Crystal; Symmetry; System; Theory; Remark; Result
orthorhombic ordered Cs0.6Li0.4Br; Imm2, #44; Li_i⁰ center, 30-atom simulation cell; DFT-HSE06; -; "computed largest energy gap near the Fermi level 4.503 eV; computed occupied-unoccupied gap 0.274 eV; total spin moment ms of the cell 1 Bohr magnetons; maximum atom-resolved spin moment 0.107 Bohr magnetons"
tetragonal bismuth oxyselenide (Bi2O2Se); I4/mmm, #139; Ag_Bi center, substituted fraction x = 1/10; DFT-PBEsol; -; energy of substitution 2.8 eV
VAgGa; P4/nmm; Ta substituting for V, 1 in 8; optPBE-vdW; -; DOS within ~0.4 eV of EF 0.528 states/eV per atom
trigonal Al6N5As; P31m, #157; -; DFT-PBEsol; -; computed bandgap 2.7 eV
Rb3NiO2; -; film with its surfaces parallel to the (100) planes, with a thickness of about 9 Å; HISS; -; magnetization M 0.2 μB per atom
Sr2CaI6; -; S substituting for I (next to 2 Ca and 1 Sr) in a sheet, 1 in 18; DFT-PBEsol; -; "total spin moment ms of the cell 1 Bohr magnetons; maximum atom-resolved spin moment 0.517 Bohr magnetons"
orthorhombic elemental iodine (I); Cmcm, #63; Se_I center (site 2 of 2), substituted fraction x = 1/32; r²SCAN+D3(BJ); -; "total spin moment ms of the cell 1 Bohr magnetons; maximum atom-resolved spin moment 0.350 Bohr magnetons"
hexagonal La6InPb2; P-62m, #189; -; MS-B86bl; doubtful: it includes the strain energy of another functional's geometry; formation energy -0.5 eV/atom
tetragonal TiRhPdGa; I-4m2, #119; Pb_Ga center, substituted fraction x = 1/8; optB86b-vdW; -; DOS within ~0.4 eV of EF 0.626 states/eV per atom
rhombohedral TlTaF6; R-3m, #166; (11-20) surface, t_film = 7.8 Å; DFT-PBEsol; -; surface formation energy 0.0 J/m2
Cu3Au-type PdCu3; -; Co_Pd center, substituted fraction x = 1/8; PET-OMat-S (machine-learned potential); -; energy of substitution 1.2 eV
tetragonal Pd2AuCu9; P4/mmm, #123; -; DFT-r2SCAN; -; "lattice constant a 3.699 Å; cell parameter along the c axis 11.04 Å"